First-principles data

## orthorhombic Hg<sub>2</sub>SSe in Amm2
rev-vdW-DF2 results
ρ: 8.976 g cm⁻³
mean nearest-neighbour distance: 2.695 angstrom
cell length a: 3.829 angstrom
lattice parameter b: 3.753 angstrom
length of lattice vector c: 13.19 angstrom
⟨d⟩ from the Hg site to its 5 NNs: 2.801 angstrom

## monoclinic Hf<sub>3</sub>N<sub>7</sub>Ti<sub>4</sub> in C2/m
PET-OMAD-S (machine-learned potential) results
formation energy: -1.93 eV atom⁻¹

## MgO in Fm-3m, +1.6% biaxial strain in the (111) plane
PET-OMat-S (machine-learned potential) results
elastic strain energy: 5.561 meV/atom
average in-plane stress (σ<sub>xx</sub> + σ<sub>yy</sub>)/2 (tensile > 0): 5.646 GPa

## orthorhombic MoW in Cmme, biaxial ε<sub>∥</sub> = +1.6%, (001) plane
EAM (force field) results
volume: 16.1 Å³ per atom

## monoclinic GeMgN<sub>4</sub>SiSn in Cm, biaxial ε<sub>∥</sub> = +2%, (001) plane
mBJ results
electron effective mass m*: 0.76 m_0

## tetragonal Al<sub>11</sub>Ni<sub>2</sub>TaTi<sub>2</sub> in P4mm, +3% biaxial strain parallel to (100), zero out-of-plane strain
PBEsol results
average DOS within approximately ±0.4 eV of the Fermi level: 0.429 states/eV per atom

## orthorhombic HfSi<sub>4</sub>Ti<sub>2</sub>V in Pmm2, 8 GPa
WC results
average DOS within approximately ±0.2 eV of the Fermi level: 0.545 states/eV per atom

## tetragonal AlMnRu<sub>2</sub> in I4/mmm, biaxial ε<sub>∥</sub> = -3%, (001) plane
PBEsol results
magnetization M: 0.00 μB per atom

## trigonal Se in P3<sub>1</sub>21, -1% [0001] uniaxial strain
PBE+D3(BJ) results
cell length a: 4.065 angstrom
length of lattice vector c: 5.082 angstrom
ρ: 5.410 g cm⁻³
mean nearest-neighbour distance: 2.441 angstrom
minimum first-shell coordination distance d<sub>min</sub> of Se: 2.441 angstrom
first-shell Se bond distance (max.): 2.441 angstrom
experiment: unstrained Se (gray, P3121): a = 4.36, c = 4.95 Å (298 K); unstrained Se (hexagonal, P3121): density 4.8 g/cm³ (300 K)

## trigonal CdMgSe<sub>2</sub> in P3m1
PBEsol results
ρ: 4.506 g cm⁻³
mean nearest-neighbour distance: 2.591 angstrom
cell length a: 4.263 angstrom
length of lattice vector c: 6.901 angstrom
⟨d⟩ from the Mg site to its 4 NNs: 2.580 angstrom

## monoclinic TaW<sub>4</sub> in C2/m, biaxial ε<sub>∥</sub> = +2.4%, (001) plane
PBEsol results
average DOS within approximately ±0.2 eV of the Fermi level: 0.384 states/eV per atom
elastic strain energy: 27.25 meV/atom
average in-plane stress (σ<sub>xx</sub> + σ<sub>yy</sub>)/2 (tensile > 0): 11.20 GPa

## tetragonal O<sub>6</sub>PbSr<sub>2</sub>Ti in I4/m
LDA results
remark: doubtful: it includes the strain energy of another functional's geometry
formation energy: -2.76 eV atom⁻¹